compound & space group & method & remark & result & expt. \\
\hline
barium titanium sulfide & Pm$\bar{3}$m, #221 & DFT (PBEsol) & - & density 4.316 g/cm³; mean distance to the nearest neighbour 2.580 Å; lattice constant a 4.766 Å; shortest distance from Ti to another atom 2.383 Å & - \\
CoPdNi$_{2}$ & I$\bar{4}$m2, #119 & DFT (PBEsol) & - & density 10.19 g/cm³; mean distance to the nearest neighbour 2.528 Å; lattice constant a 3.575 Å; lattice constant c 7.212 Å; mean distance from the Co site to its 12 nearest neighbours 2.535 Å & - \\
spinel MgNi$_{2}$O$_{4}$ & - & DFT (PBEsol) & - & density 4.977 g/cm³; mean distance to the nearest neighbour 1.944 Å; lattice constant a 8.188 Å; mean distance from the Mg site to its 4 nearest neighbours 1.970 Å & - \\
TiReS$_{2}$Se$_{2}$ & R3m, #160 & PBE+D3(BJ) & - & density 6.793 g/cm³; mean distance to the nearest neighbour 2.448 Å; lattice constant a 3.325 Å; lattice constant c 34.94 Å; mean distance from the Ti site to its 6 nearest neighbours 2.478 Å & - \\
Ni$_{3}$Ru$_{2}$Al$_{3}$ & Pmm2, #25 & DFT (PBE) & - & density 7.518 g/cm³; mean distance to the nearest neighbour 2.498 Å; lattice constant a 3.873 Å; lattice constant b 3.901 Å; lattice constant c 6.713 Å; mean distance from the Ni site to its 14 nearest neighbours 2.729 Å & - \\
sulphur & P3$_{1}$21, #152 & DFT (PBE) & - & density 1.549 g/cm³; mean distance to the nearest neighbour 2.078 Å; lattice constant a 5.190 Å; lattice constant c 4.419 Å; mean distance from the S site to its 2 nearest neighbours 2.078 Å & S (S8 molecular solid, Fddd): density 2.07 g/cm³ (298 K) \\
tantalum diarsenide & P6$_{2}$22, #180 & DFT (PBEsol) & - & density 11.17 g/cm³; mean distance to the nearest neighbour 2.776 Å; lattice constant a 4.863 Å; lattice constant c 7.200 Å; mean distance from the As site to its 10 nearest neighbours 2.796 Å & TaAs2 (NbAs2 type, C2/m): density 10.34 g/cm³ (X-ray density, X-ray diffraction) \\
CaAl$_{2}$ZrO$_{6}$ & R32, #155 & DFT (PBE) & - & density 4.596 g/cm³; mean distance to the nearest neighbour 1.954 Å; lattice constant a 5.260 Å; lattice constant c 12.72 Å; mean distance from the Ca site to its 3 nearest neighbours 2.246 Å & - \\
Sc3InO6 & Pc & DFT (PBEsol) & - & density 4.995 g/cm³; mean distance to the nearest neighbour 2.075 Å; lattice constant a 5.364 Å; lattice constant b 5.499 Å; lattice constant c 9.444 Å; β of the conventional cell 124.4 ° & - \\
tin carbide & P6$_{3}$mc, #186 & DFT-LDA & - & density 6.955 g/cm³; mean distance to the nearest neighbour 2.163 Å; lattice constant a 3.532 Å; lattice constant c 11.55 Å; mean distance from the Sn site to its 4 nearest neighbours 2.164 Å & - \\
Ga$_{2}$Al$_{2}$SbAs$_{3}$ & Amm2, #38 & DFT (PBEsol) & - & density 4.624 g/cm³; mean distance to the nearest neighbour 2.479 Å; lattice constant a 4.092 Å; lattice constant b 8.192 Å; lattice constant c 11.57 Å; mean distance from the Sb site to its 4 nearest neighbours 2.589 Å & - \\
Ruddlesden-Popper Sr$_{2}$MnO$_{4}$ & - & DFT (PBEsol) & not the ground state & density 5.518 g/cm³; mean distance to the nearest neighbour 2.070 Å; lattice constant a 3.782 Å; lattice constant c 12.38 Å; mean distance from the Mn site to its 6 nearest neighbours 1.902 Å & a = 3.79, c = 12.43 Å (K2MgF4 type) \\